Relaxed structures from a DFT study of an O vacancy near the interface of amorphous Al2O3 on ZnO(11-20)

They can include metastable forms and reference structures, such as a clean host or a free molecule. Learned potentials proposed many of the starting structures, and made any amorphous part.

A periodic cell (Al50O138Zn64), relaxed in HSE06:
252
Lattice="11.2082 0 0 0 10.4233 0 0 0 24.4161" pbc="T T T"
Zn 7.541 2.716 0.273
O 3.933 7.179 0.517
O 9.599 1.761 0.579
O 7.542 4.65 0.645
O 7.544 10.074 0.582
Zn 9.531 10.225 0.587
Zn 3.808 5.18 0.655
O 1.996 9.866 0.71
Zn 1.852 2.647 0.793
O 1.843 4.655 0.767
O 9.457 7.32 0.82
Zn 2 7.958 0.785
Zn 7.619 7.972 0.841
O 3.772 2.098 0.859
Zn 9.29 5.291 0.932
Zn 3.739 0.1 0.984
O 6.719 2.105 2.156
Zn 10.342 2.537 2.241
Zn 6.643 5.208 2.235
Zn 6.724 0.152 2.307
O 10.4 4.54 2.329
O 4.735 4.662 2.287
O 6.682 7.206 2.343
Zn 4.833 7.813 2.283
O 4.88 9.801 2.338
O 10.395 9.785 2.299
Zn 1.042 10.416 2.309
O 1.026 1.976 2.371
Zn 4.882 2.702 2.407
O 1.129 7.201 2.404
Zn 10.481 7.835 2.422
Zn 1.02 5.247 2.499
Zn 7.62 2.622 3.835
O 3.906 1.959 3.93
O 9.473 1.956 3.892
O 7.591 4.593 3.885
O 3.911 7.2 3.904
O 2.035 9.803 3.925
O 7.628 9.784 3.862
Zn 9.492 10.403 3.938
Zn 2.03 2.565 3.966
O 2.031 4.546 3.989
Zn 3.878 5.226 3.968
Zn 9.462 5.165 3.982
O 9.498 7.145 3.969
Zn 2.052 7.834 4.018
Zn 7.631 7.799 3.962
Zn 3.91 10.401 3.973
O 6.714 1.934 5.463
Zn 10.439 2.543 5.505
Zn 4.853 2.567 5.55
O 4.834 4.546 5.546
Zn 6.704 5.169 5.534
O 4.862 9.744 5.544
O 10.446 9.736 5.531
Zn 6.728 10.377 5.517
O 1.098 1.925 5.568
O 10.446 4.521 5.551
Zn 1.1 5.157 5.621
O 1.113 7.136 5.599
O 6.714 7.145 5.571
Zn 4.852 7.77 5.556
Zn 10.449 7.758 5.582
Zn 1.1 10.372 5.564
O 9.528 1.883 7.131
Zn 7.666 2.521 7.077
O 7.659 4.499 7.132
O 7.673 9.709 7.115
O 3.921 1.905 7.152
Zn 2.057 2.531 7.166
O 2.059 4.508 7.214
Zn 3.922 5.144 7.181
Zn 9.528 5.118 7.184
O 3.932 7.12 7.184
O 9.531 7.097 7.202
Zn 2.062 7.743 7.21
Zn 7.665 7.735 7.183
O 2.054 9.72 7.166
Zn 3.921 10.349 7.154
Zn 9.539 10.326 7.179
O 6.743 1.868 8.713
Zn 4.891 2.526 8.729
Zn 10.493 2.489 8.707
Zn 6.733 5.117 8.736
Zn 6.751 10.31 8.731
O 1.153 1.89 8.82
O 4.863 4.502 8.814
O 10.49 4.466 8.801
Zn 1.146 5.114 8.835
O 6.754 7.09 8.844
Zn 4.888 7.728 8.784
Zn 10.496 7.703 8.782
O 4.88 9.701 8.756
O 10.482 9.677 8.812
Zn 1.131 10.329 8.783
O 1.161 7.094 8.869
Zn 7.726 2.492 10.242
O 9.567 1.801 10.346
O 7.713 9.648 10.331
Zn 3.939 10.343 10.329
O 4.004 1.91 10.391
Zn 2.147 2.534 10.352
O 7.685 4.468 10.354
Zn 3.949 5.124 10.412
Zn 9.562 5.052 10.399
Zn 2.16 7.744 10.405
Zn 7.719 7.692 10.412
O 2.075 9.712 10.405
O 2.069 4.513 10.505
O 9.578 7.036 10.456
O 4.021 7.098 10.473
Zn 9.584 10.237 10.457
Zn 10.592 2.366 11.842
O 4.953 9.709 11.926
O 6.866 1.828 11.976
Zn 4.956 2.474 11.994
Zn 6.844 5.093 11.989
Zn 10.562 7.695 11.954
Zn 6.841 10.213 11.986
O 1.252 1.84 12.094
O 10.495 4.327 12.074
O 4.949 4.498 12.125
Zn 1.158 5.127 12.142
Zn 4.949 7.707 12.085
Zn 1.235 10.235 12.107
O 1.264 7.161 12.201
O 10.547 9.646 12.188
O 6.835 7.058 12.349
O 8.111 9.356 13.195
O 3.746 1.606 13.341
Al 7.864 2.407 13.31
O 7.976 4.157 13.286
O 2.67 9.432 13.266
O 9.443 1.588 13.415
O 2.513 4.185 13.425
Al 2.209 2.421 13.474
O 9.414 6.605 13.489
O 3.778 6.773 13.481
Al 4.187 10.314 13.467
Al 9.683 4.807 13.619
Al 4.062 5.024 13.587
Al 7.94 7.666 13.627
Al 2.298 7.76 13.564
Al 9.636 10.065 13.844
O 0.263 5.483 14.227
O 5.521 10.015 14.483
O 11.166 0.312 14.582
O 6.905 2.017 14.726
O 1.041 2.742 14.767
Al 10.612 1.984 14.871
O 5.002 4.203 14.896
Al 10.903 7.026 14.86
O 9.996 8.564 14.876
O 9.732 3.674 15.021
O 1.235 7.974 14.978
Al 1.287 4.478 15.237
Al 6.756 0.306 15.41
O 7.593 7.569 15.383
O 8.516 0.03 15.593
Al 6.517 3.489 15.571
Al 0.81 9.647 15.686
O 2.788 5.366 15.769
O 2.261 0.035 16.023
O 7.051 5.058 16.15
Al 3.928 4.154 16.322
Al 9.073 8.047 16.315
Al 6.451 6.708 16.407
O 4.968 7.677 16.405
O 10.267 6.705 16.517
O 10.192 1.874 16.616
O 3.636 2.549 16.612
Al 10.04 3.626 16.773
O 0.397 4.454 16.795
O 6.191 0.13 17.082
Al 9.414 0.318 17.117
Al 3.491 6.683 17.07
Al 2.914 1.115 17.151
O 6.806 2.869 17.238
O 10.946 9.701 17.216
O 4.585 5.259 17.552
O 1.756 6.802 17.7
Al 4.973 9.101 17.741
O 8.639 8.837 17.788
Al 7.292 4.651 17.911
Al 0.166 5.969 17.9
O 9.055 4.333 18.072
O 7.115 6.588 18.069
Al 6.871 1.356 18.196
O 3.877 10.415 18.155
O 3.879 7.79 18.503
O 8.558 0.914 18.56
O 2.017 1.506 18.703
Al 7.54 8.09 18.934
Al 11.023 9.037 18.872
O 2.763 4.157 19.05
O 10.645 7.304 19.084
Al 1.268 3.084 19.24
Al 4.476 4.536 19.191
Al 2.307 7.607 19.171
O 6.108 9.113 19.192
O 6.23 4.189 19.301
O 0.266 4.751 19.266
O 10.803 2.414 19.393
O 1.555 9.175 19.361
Al 2.725 0.084 19.497
Al 9.884 3.971 19.699
O 6.21 1.518 19.922
Al 9.614 1.307 20.104
O 10.291 9.988 20.162
O 8.585 2.805 20.324
O 2.124 6.606 20.519
O 8.141 7.738 20.523
Al 5.701 10.284 20.492
Al 6.934 3.157 20.59
Al 9.785 6.962 20.643
Al 2.376 4.812 20.833
O 3.919 10.281 20.809
O 4.206 4.754 20.915
O 9.444 5.244 20.884
O 1.655 3.129 21.002
O 11.022 7.677 21.734
O 6.656 9.679 21.844
O 1.374 0.164 21.943
O 6.878 4.41 21.853
Al 10.838 9.944 21.926
O 10.117 1.19 21.956
Al 7.101 7.807 22.141
Al 5.316 5.107 22.219
O 5.458 6.862 22.168
Al 1.584 7.14 22.171
Al 1.6 1.957 22.258
Al 8.664 4.961 22.524
O 1.867 5.338 22.472
Al 3.111 10.12 22.464
O 2.922 8.286 22.561
O 3.254 1.584 22.766
O 8.488 6.81 22.773
O 8.796 3.315 23.081
Al 10.097 2.264 23.379
Al 4.582 7.94 23.433
O 10.131 9.256 23.406
Al 10.188 7.409 23.548
O 6.108 1.588 23.591
O 0.643 2.67 23.56
O 4.625 4.17 23.556
O 10.304 5.352 23.579
O 4.521 9.816 23.616
Al 6.356 10.183 23.613
Al 4.541 2.396 23.699
Al 0.831 5.209 23.845
O 6.395 8.266 23.804
O 0.831 7.073 23.917

A periodic cell (Al100O277Zn128, charge +2), relaxed in HSE06:
505
Lattice="11.2082 10.4233 0 -11.2082 10.4233 0 0 0 24.4161" pbc="T T T"
Zn 7.547 13.142 0.233
Zn -3.675 13.114 0.268
O -1.491 1.724 0.55
O -7.262 7.149 0.529
O 3.943 7.181 0.494
Zn 9.573 10.19 0.538
Zn 3.842 5.174 0.6
O 7.573 10.038 0.557
O -3.666 10.054 0.622
Zn -1.678 10.255 0.619
O -1.583 12.217 0.573
Zn 3.83 15.57 0.617
Zn 1.854 2.643 0.736
O -3.653 4.616 0.708
O -9.203 9.819 0.749
O -3.654 15.024 0.691
Zn 1.988 18.332 0.742
O 1.858 4.663 0.755
Zn 7.63 7.921 0.778
Zn 2.02 7.96 0.825
O 2.014 9.854 0.827
O -7.429 12.524 0.823
O 3.8 12.512 0.838
Zn 1.879 13.039 0.804
O 1.867 15.029 0.764
O -1.734 17.71 0.775
O -1.755 7.314 0.866
Zn -3.593 7.956 0.872
Zn -7.466 10.512 0.946
Zn 3.769 10.508 0.929
Zn -1.899 15.679 0.894
Zn -1.914 5.279 0.96
Zn -0.851 2.525 2.233
O -4.499 12.515 2.207
O 6.734 12.508 2.178
Zn -4.559 15.629 2.246
O 1.054 1.981 2.346
O 4.731 4.664 2.266
Zn -4.573 5.203 2.264
O 6.694 7.208 2.326
Zn -6.39 7.808 2.273
Zn 4.843 7.817 2.26
O -6.346 9.802 2.345
O -0.825 9.805 2.35
O 4.888 9.804 2.336
O 10.389 9.773 2.302
Zn -10.169 10.409 2.306
Zn -4.499 10.565 2.332
Zn 6.746 10.554 2.276
Zn -0.866 12.973 2.257
O -0.808 14.971 2.345
O 4.73 15.073 2.294
O -0.8 4.532 2.368
O -4.535 7.203 2.386
O 1.122 7.199 2.443
Zn -0.729 7.85 2.45
Zn 1.037 10.424 2.372
O 1.028 12.409 2.391
Zn -6.339 13.118 2.387
Zn 4.893 13.108 2.396
O 1.125 17.618 2.41
Zn -0.734 18.239 2.386
Zn 1.03 5.243 2.491
Zn 1.035 15.665 2.463
Zn 7.622 13.047 3.845
O -1.724 1.964 3.901
O -3.62 4.598 3.928
Zn 3.881 5.237 3.948
O -7.305 7.212 3.919
O 3.918 7.215 3.905
Zn 7.625 7.813 3.949
O -3.594 9.8 3.913
O 7.619 9.799 3.883
Zn 9.49 10.406 3.93
O -7.303 12.401 3.942
O -1.734 12.405 3.929
O 3.905 12.399 3.943
Zn -3.596 13.058 3.864
O -3.622 15.031 3.914
Zn 2.025 2.574 3.954
O 2.031 4.559 4.003
Zn -1.749 5.177 3.999
O -1.716 7.162 4.007
Zn -3.585 7.812 3.99
Zn 2.055 7.848 4.037
O -9.188 9.819 3.953
O 2.035 9.817 3.993
Zn -7.311 10.414 3.968
Zn -1.731 10.427 3.976
Zn 3.914 10.413 3.961
Zn 2.027 13.009 3.986
O 2.018 14.989 4.003
Zn -1.746 15.605 3.981
Zn 3.871 15.656 3.961
O -1.716 17.587 3.966
Zn 2.039 18.269 4.009
Zn -0.781 2.565 5.52
Zn 6.716 10.404 5.529
O -4.496 12.39 5.518
O 6.712 12.387 5.498
Zn -0.776 13.001 5.547
Zn -4.513 15.624 5.546
O 1.092 1.954 5.574
O -0.774 4.547 5.589
O 4.821 4.579 5.556
Zn -4.518 5.192 5.559
Zn 1.09 5.183 5.617
O -4.506 7.172 5.61
O 1.107 7.164 5.628
O 6.707 7.18 5.579
Zn -6.37 7.798 5.558
Zn -0.766 7.792 5.607
Zn 4.844 7.802 5.559
O -6.366 9.777 5.563
O -0.777 9.773 5.585
O 4.845 9.777 5.567
O 10.423 9.768 5.559
Zn -10.126 10.397 5.577
Zn -4.498 10.407 5.556
Zn 1.09 10.41 5.606
O 1.096 12.387 5.607
Zn -6.362 13.019 5.558
Zn 4.844 13.014 5.563
O -0.778 14.98 5.578
O 4.818 14.997 5.565
Zn 1.088 15.612 5.624
O 1.101 17.594 5.612
Zn -0.774 18.209 5.577
O 7.643 9.753 7.149
Zn -3.547 12.983 7.135
Zn 7.648 12.977 7.123
O -3.566 14.963 7.146
O -1.693 1.922 7.153
Zn 2.043 2.564 7.177
O -3.568 4.536 7.166
O 2.042 4.543 7.216
Zn -1.7 5.155 7.217
Zn 3.906 5.179 7.192
O -1.691 7.136 7.223
O -7.294 7.16 7.188
O 3.92 7.159 7.194
Zn -3.558 7.775 7.22
Zn 2.052 7.788 7.236
Zn 7.647 7.777 7.2
O -9.177 9.76 7.19
O -3.556 9.753 7.165
O 2.04 9.763 7.21
Zn -7.308 10.389 7.169
Zn -1.69 10.376 7.229
Zn 3.912 10.39 7.183
Zn 9.511 10.363 7.207
O -7.293 12.372 7.172
O -1.678 12.357 7.19
O 3.918 12.372 7.179
Zn 2.049 12.998 7.217
O 2.037 14.977 7.23
Zn -1.693 15.58 7.216
Zn 3.903 15.603 7.198
O -1.696 17.562 7.199
Zn 2.043 18.201 7.227
O 1.123 1.928 8.816
Zn -0.755 2.519 8.757
O -0.753 4.5 8.834
O 4.844 4.543 8.819
Zn -4.495 5.153 8.778
Zn 1.108 5.152 8.827
O 6.727 7.137 8.847
Zn -6.348 7.772 8.798
Zn -0.734 7.763 8.811
Zn 4.862 7.773 8.814
O 4.853 9.746 8.791
O 10.441 9.723 8.842
O -6.357 9.751 8.772
Zn 6.731 10.349 8.786
Zn -10.119 10.364 8.806
Zn -4.478 10.355 8.793
Zn 1.113 10.389 8.828
O -4.462 12.339 8.775
O 6.738 12.335 8.763
Zn -6.32 12.985 8.761
Zn -0.722 12.954 8.799
Zn 4.878 12.987 8.777
O -0.747 14.933 8.828
O 4.843 14.969 8.823
Zn -4.49 15.585 8.753
Zn -0.741 18.167 8.797
O -4.479 7.132 8.865
O 1.136 7.131 8.874
O -0.748 9.737 8.855
O 1.159 12.369 8.87
Zn 1.12 15.564 8.87
O 1.133 17.553 8.867
Zn -3.47 12.946 10.347
Zn 7.688 12.932 10.348
O -3.546 14.923 10.329
O -1.668 1.814 10.372
Zn 2.094 2.561 10.377
O -3.548 4.493 10.37
O 2.053 4.544 10.45
Zn 3.935 5.145 10.446
O -7.252 7.135 10.432
O -1.652 7.077 10.418
Zn 2.112 7.78 10.441
O -9.191 9.74 10.416
O -3.521 9.682 10.374
O 2.057 9.735 10.41
O 7.678 9.681 10.373
Zn -7.33 10.378 10.35
Zn 3.921 10.385 10.399
O -1.616 12.267 10.434
O -7.251 12.374 10.388
O 4.013 12.371 10.422
Zn 3.922 15.575 10.448
O -1.655 17.5 10.407
Zn -1.678 5.093 10.463
O 3.969 7.123 10.467
Zn -3.523 7.717 10.467
Zn 7.685 7.713 10.46
Zn 9.554 10.233 10.541
Zn -1.648 10.276 10.538
Zn 2.138 12.972 10.479
O 2.052 14.964 10.499
Zn -1.666 15.508 10.474
Zn 2.089 18.185 10.453
Zn -0.702 2.392 11.918
O -6.32 9.745 11.917
O 4.935 9.735 11.968
O -4.407 12.263 12.009
Zn -0.561 12.806 11.992
Zn -6.29 12.92 12.018
Zn -4.391 15.527 12.007
O 1.188 1.839 12.079
O -0.668 4.364 12.084
Zn -4.398 5.087 12.053
Zn 1.16 5.167 12.111
Zn -6.344 7.745 12.073
Zn -0.752 7.652 12.055
Zn 4.889 7.739 12.108
Zn -10.065 10.223 12.146
Zn -4.422 10.229 12.052
Zn 6.822 10.231 12.073
Zn 1.197 10.261 12.138
O 1.319 12.229 12.143
O 6.841 12.276 12.063
Zn 4.915 12.941 12.09
O -0.681 14.775 12.066
O -6.301 14.941 12.138
O 4.9 14.966 12.116
Zn -0.742 18.038 12.053
O 6.751 7.081 12.237
O 1.22 7.192 12.22
O -0.702 9.619 12.212
Zn 1.159 15.527 12.212
O 1.216 17.591 12.212
O -0.726 20.018 12.239
O -4.478 7.082 12.261
O -3.2 14.554 13.135
O -3.178 4.155 13.22
O -1.981 6.549 13.204
O -3.171 9.299 13.222
O 8.049 9.284 13.236
O -8.603 9.437 13.25
O 2.664 9.439 13.216
O -1.951 16.947 13.2
O 2.441 4.202 13.298
O -7.515 12.049 13.323
Al 2.159 2.454 13.44
O -1.905 11.955 13.414
O 3.747 12.049 13.379
O 9.416 12.056 13.45
Al -3.448 12.867 13.404
Al 7.815 12.875 13.442
O 2.466 14.625 13.421
O 3.728 17.237 13.415
O 3.723 6.776 13.472
Al -7.095 10.329 13.484
Al 4.157 10.344 13.537
Al -1.546 4.865 13.616
Al 3.976 5.02 13.62
Al -3.356 7.591 13.591
Al 7.88 7.563 13.599
Al 2.286 7.793 13.564
Al -1.538 15.25 13.624
Al 4.006 15.486 13.627
Al 2.241 18.185 13.586
Al 2.196 12.832 13.748
Al -1.632 9.98 13.896
Al 9.573 9.908 13.995
O 0.207 5.628 14.3
O 0.204 15.985 14.342
O -5.733 9.981 14.45
O 0.59 13.305 14.355
O 5.512 10.026 14.529
O -0.066 0.238 14.607
O -0.114 10.698 14.609
O -4.482 12.388 14.745
O 1.03 2.748 14.774
O -1.29 8.381 14.842
Al -0.803 12.388 14.82
O 6.831 12.454 14.823
Al -0.629 1.949 14.871
O 4.977 14.679 14.855
O -1.393 3.728 15.044
O -1.681 14.129 15.049
O -6.438 14.686 14.978
O -1.425 18.74 14.966
Al -0.078 7.143 15.119
O 1.372 8.134 15.09
O 1.262 18.514 15.069
Al 1.329 14.797 15.241
Al -0.197 17.486 15.159
Al 1.115 4.481 15.293
O 7.44 7.176 15.263
O -3.672 7.345 15.347
Al -4.446 10.639 15.362
Al 6.812 10.728 15.389
O -2.673 10.418 15.542
O 8.576 10.487 15.515
Al -10.206 9.805 15.726
Al 0.996 9.886 15.706
O 2.438 10.796 15.727
O 2.799 15.962 15.683
O 2.609 5.333 15.802
O -8.75 10.706 15.839
O 2.555 13.406 15.751
Al -5.261 13.551 15.819
Al 6.205 13.666 15.953
O -4.25 4.86 16.25
Al 3.827 14.55 16.231
O 4.949 7.722 16.345
Al -2.218 7.824 16.292
Al -4.862 6.504 16.418
Al 6.269 6.457 16.446
O -6.23 7.637 16.362
O -4.444 15.138 16.364
Al -2.432 18.034 16.459
O -0.999 1.826 16.614
Al 3.687 4.187 16.577
O -0.847 6.689 16.633
O -1.047 12.276 16.587
O -6.917 12.923 16.578
Al -1.148 14.037 16.719
O -0.984 16.974 16.662
Al -1.202 3.558 16.816
Al 3.181 11.948 16.844
O 0.423 14.813 16.82
O 0.394 4.377 16.939
O 4.702 13.096 16.909
O -4.92 10.278 17.031
Al 3.465 17.09 17.001
Al 3.499 6.856 17.063
O 6.389 10.524 17.085
Al 9.505 10.592 17.077
Al -1.725 10.666 17.063
Al -7.947 11.565 17.071
O -0.111 9.759 17.198
O -0.027 20.189 17.223
O -4.3 12.866 17.293
O 7.354 13.205 17.352
O 4.618 5.484 17.524
O 4.572 15.721 17.474
Al 5.073 9.187 17.631
O -2.445 8.768 17.729
O 8.876 8.898 17.71
Al -6.146 8.959 17.693
O 1.746 17.207 17.711
O 1.811 6.851 17.762
O 7.385 6.928 17.751
Al -3.723 4.594 17.931
O 3.955 10.53 17.851
Al -3.851 14.476 17.853
Al 0.243 5.958 17.993
O -3.978 6.572 18.002
Al 0.197 16.326 17.951
O -7.197 10.325 18.075
O -2.128 14.629 18.071
O -1.926 4.479 18.176
Al 7.084 11.72 18.235
Al -4.263 11.411 18.257
O 2.972 3.896 18.36
O 2.175 12.097 18.43
O -7.298 7.753 18.48
O 3.916 7.969 18.48
O -9.015 11.856 18.547
O -2.548 11.15 18.586
O 8.738 11.219 18.613
Al -0.118 19.425 18.835
Al -3.568 8.05 18.895
Al 7.667 8.267 18.868
Al -0.122 9.061 18.85
O 2.793 14.621 18.98
Al 1.464 2.993 19.07
Al 4.494 4.54 19.057
O -0.462 7.308 19.143
Al 1.304 13.518 19.146
Al 4.544 14.894 19.058
O -0.514 17.704 19.108
Al 2.378 7.754 19.193
O -5.01 9.063 19.189
O 6.177 9.188 19.151
Al 2.844 10.635 19.188
O -5.009 14.474 19.213
O 6.319 14.611 19.236
Al 2.357 17.965 19.175
O 1.624 9.326 19.283
O 0.27 15.128 19.298
O -0.241 2.444 19.371
O 0.631 4.779 19.447
O -9.58 9.123 19.357
Al -8.385 10.409 19.376
O -0.345 12.77 19.414
Al -1.304 14.315 19.693
Al -1.137 3.979 19.765
O -4.951 11.789 19.94
O 6.352 11.946 19.929
Al -1.542 11.659 20.096
Al 9.747 11.72 20.059
O -0.856 9.934 20.201
O 10.427 9.967 20.169
O -2.479 2.833 20.292
O -2.628 13.145 20.271
O 2.12 6.754 20.529
O -3.023 7.699 20.512
O 8.164 7.745 20.467
Al -5.484 10.168 20.517
Al 5.739 10.321 20.456
Al 7.05 13.593 20.521
O 2.195 16.972 20.53
Al -4.294 13.452 20.551
Al -1.419 17.33 20.611
O 4.007 4.847 20.69
Al -1.366 7.005 20.677
O 3.928 10.368 20.652
O 1.927 3.102 20.822
Al 2.109 4.94 20.751
O -7.263 10.191 20.761
O 4.303 15.086 20.829
Al 2.473 15.175 20.786
O -1.814 15.608 20.838
O -1.574 5.258 20.935
O 1.748 13.486 20.914
O -4.231 4.422 21.804
O -0.171 7.749 21.793
O 6.65 9.661 21.817
O -4.465 14.741 21.756
O -0.177 17.929 21.752
O -1.043 1.202 21.929
O -4.524 9.616 21.878
O -9.786 10.607 21.942
Al -0.305 20.4 21.921
Al 5.182 5.084 22.038
Al -0.344 9.924 21.973
O 1.374 10.594 22.043
O -1.078 11.597 21.971
O 5.426 6.835 22.107
Al -4.087 7.772 22.15
Al 7.092 7.774 22.075
Al 5.375 15.493 22.148
Al 1.721 1.986 22.15
O -5.726 6.832 22.159
Al 1.578 7.216 22.193
Al 1.617 12.393 22.23
Al 1.608 17.461 22.171
Al 3.15 10.157 22.34
O 1.747 5.376 22.411
Al -8.074 10.074 22.415
O 1.931 15.658 22.449
Al -2.476 4.962 22.515
O 2.945 8.325 22.537
Al -2.574 15.35 22.468
O -8.288 8.239 22.575
O -7.872 11.97 22.705
O 3.284 12.023 22.734
O -2.754 17.176 22.734
O -2.683 6.807 22.78
O -2.482 13.705 23.035
O -2.355 3.324 23.108
Al -1.038 2.268 23.351
O 0.727 2.707 23.44
Al -6.618 7.896 23.432
Al 4.585 7.941 23.391
Al -1.124 12.713 23.351
O -6.672 14.59 23.43
O -0.999 19.635 23.371
O -1.08 9.269 23.47
O 0.644 13.206 23.509
O 4.694 14.585 23.523
O -0.911 15.698 23.546
Al -0.969 17.76 23.499
O -0.896 5.373 23.639
Al -1.017 7.431 23.598
O -6.678 9.778 23.602
O 4.537 9.832 23.563
Al -4.844 10.143 23.636
Al 6.379 10.164 23.58
O -5.084 11.982 23.628
O 6.146 12.001 23.602
Al -6.645 12.813 23.66
Al 4.573 12.814 23.67
O -4.807 8.221 23.832
O 6.392 8.238 23.759
Al 0.84 15.454 23.779
Al 0.834 5.243 23.859
O 0.86 17.369 23.915
O 0.855 7.1 23.951
